First-principles data

Compound	Symmetry	Case	Theory	Remark	Result
(110)-oriented FeB-type TiB surface	-	film thickness 5.4 Å	DFT (r2SCAN)	-	density of electronic states g(E) within roughly 0.2 eV on either side of the Fermi level 0.725 states/eV per atom
SrTl2SnCl6	R3, rhombohedral	Sr_Tl^{0} (site 2 of 2), 30-site supercell, all Δμ = 0 relative to the elemental phases	DFT (r2SCAN)	-	defect formation enthalpy ΔHf -2.93 eV
MoVS3Se	Cm, monoclinic	-	HSEsol	-	calculated Eg 0.00 eV
(010)-oriented La6CO5 surface	C2/m, monoclinic	film thickness 16.4 Å	hybrid DFT (HSE06)	-	density of electronic states g(E) within roughly 0.2 eV on either side of the Fermi level 0.392 states/eV per atom
(110)-oriented MgLa2Al surface	P4/mmm, tetragonal	film thickness 10.7 Å	DFT (r2SCAN)	-	γ_surf 0.86 J/m²
K4NiPdTe4	C2/m	-	DFT-PBEsol	-	formation energy from the elements -0.71 eV atom⁻¹
Si2N2O	Cmc21	Mo substituting for Si, 1 in 24	DFT (LDA)	-	total magnetization of the cell 2.001 Bohr magnetons; largest local spin magnetic moment μ_spin 1.501 Bohr magnetons
Y3Cu	P4/mmm, tetragonal	-	DFT (r2SCAN)	-	density of electronic states g(E) within roughly 0.2 eV on either side of the Fermi level 1.405 states/eV per atom; avg. Fermi velocity vF 2.394 10⁵ m/s
(010)-oriented HfPt3Pd4 surface	Immm, orthorhombic	film thickness 9.9 Å	DFT (r2SCAN)	-	E_vac − EF 4.87 eV
(001)-oriented PtS2 surface	Fd-3m, cubic	film thickness 5.0 Å	HISS+SOC	doubtful: it includes the strain energy of another functional's geometry	γ_surf 1.01 J/m²
Rb2Zn3O4	C2/c	neutral Zn interstitial, 36-atom cell, from the pure elements	DFT-PBEsol	-	defect formation enthalpy ΔHf 2.85 eV
MnBi2S4	C2/m, monoclinic	V_Bi^{0} (6-fold site), 28-site supercell, all Δμ = 0 relative to the elemental phases	r2SCAN+rVV10	not the ground state; doubtful: it includes the strain energy of another functional's geometry	defect formation enthalpy ΔHf 2.67 eV
(100)-oriented BaLaS2F surface	P4/nmm, tetragonal	film thickness 6.3 Å	DFT-PBEsol	-	γ_surf 0.79 J/m²
W4Mo5	I4/mmm, tetragonal	Re_W, 1 of 12 replaced	TPSS	doubtful: it includes the strain energy of another functional's geometry	substitution energy 0.13 eV
Na2CuCaYS4	P-42m, tetragonal	-	DFT (r2SCAN)	-	average volume per atom 25.2 Å3/atom
GaAl5N4P2	P3m1, trigonal	V_N^{0} (site 1 of 4), 36-site supercell, all Δμ = 0 relative to the elemental phases	PET-OMat-S (machine-learned potential)	-	defect formation enthalpy ΔHf 4.55 eV
CaPd4P2	P42/mnm, tetragonal	La_Ca, 1 of 4 replaced	r2SCAN+SOC	-	density of electronic states g(E) within roughly 0.4 eV on either side of the Fermi level 0.512 states/eV per atom
NaBiZr2O6	C2/m, monoclinic	V_Zr^{0}, 30-site supercell, all Δμ = 0 relative to the elemental phases	SevenNet-l3i5 (machine-learned potential)	-	defect formation enthalpy ΔHf 10.68 eV
(100)-oriented Co3Ni surface	Pmmn, orthorhombic	film thickness 4.0 Å	HSE12s	doubtful: it includes the strain energy of another functional's geometry	γ_surf 1.10 J/m²
HfAsP	P4/nmm	-	hybrid DFT (HSE06)	-	density of electronic states g(E) within roughly 0.4 eV on either side of the Fermi level 0.275 states/eV per atom
Y6RhTe2	P31m	neutral Te interstitial, 27-atom cell	hybrid DFT (HSE06)	-	density of electronic states g(E) within roughly 0.4 eV on either side of the Fermi level 0.603 states/eV per atom
Ag2HgSiS3Se	Cm, monoclinic	-	hybrid DFT (HSE06)	-	calculated Eg 1.38 eV
(110)-oriented Y4ScAg5 surface	P4/mmm, tetragonal	film thickness 9.9 Å	DFT (r2SCAN)	-	E_vac − EF 3.34 eV
Mn2NiO8	P-3, trigonal	ultrathin sheet, thickness of 3 layers	HISS	-	total magnetic moment per atom 0.18 μB per atom
ScHfIrCu	F-43m, cubic	-	DFT-PBEsol	-	lowest q = 0 optical phonon frequency ν_opt (minus sign if imaginary) 89.59 cm^-1
Ge11Si	P-4m2	neutral Ge vacancy (site 5 of 6), 48-atom cell, Ge-rich	DFT (LDA)	doubtful: it includes the strain energy of another functional's geometry	defect formation enthalpy ΔHf 2.50 eV
Mg8ScPt6	R-3	-	DFT-PBEsol	-	density of electronic states g(E) within roughly 0.4 eV on either side of the Fermi level 0.391 states/eV per atom
Ti3Ni4	R-3, rhombohedral	Si_Ti, 1 of 12 replaced	DFT (r2SCAN)	-	substitution energy -0.44 eV
(110)-oriented NbO-type WN surface	-	film thickness 6.7 Å	rMS-RPBEl	doubtful: it includes the strain energy of another functional's geometry	γ_surf 3.43 J/m²
HfTaPd6	P63/mmc, hexagonal	Pd_Hf^{0}, 32-site supercell, all Δμ = 0 relative to the elemental phases	DFT (r2SCAN)	-	defect formation enthalpy ΔHf 2.46 eV
(010)-oriented MgIrP surface	P21/c, monoclinic	film thickness 5.2 Å	DFT (r2SCAN)	-	calculated Eg 0.00 eV
HfZrN2	P-6m2, hexagonal	-	HISS	-	C33 627.8 GPa; C44 135.7 GPa; Hill-averaged Poisson ratio 0.237